{"formula": "clean W(110) surface", "case": "surface W atom (bonded to 10 W, and to 2 C of the adsorbate; 0.1 Å above the adsorbate-free surface's top heavy atom; one of 2 alike) beside intact adsorbed benzaldehyde, adsorbate coverage of 0.88 per nm²", "xc": "r²SCAN ΔSCF on r²SCAN+rVV10 geometries", "remark": "its lab check passed, but had no case like this", "core-level W 4f7/2 binding energy (from the Fermi level, calibrated to one measured line) [eV]": 31.27, "core-level W 4f7/2 binding-energy shift (relative to the substrate's own line) [eV]": -0.12, "initial-state part of the W 4f7/2 shift (relative to the substrate's own line) [eV]": 0.01, "final-state (screening) part of the W 4f7/2 shift (relative to the substrate's own line) [eV]": -0.13}